DFT results

Compound; Space group; Method; Result
Ca6SSe3Te2; #12; PBEsol; "hole mass (harmonic mean over directions) 0.361 m_e; shear modulus (Hill average) 31.61 GPa; Young's modulus (Hill average) 77.81 GPa; Poisson's ratio (Hill average) 0.231; longitudinal speed of sound in a polycrystal 4.776 km/s"
MgMo4GeC2; #187; r2SCAN; resistivity at 300 K 36.6 μΩ cm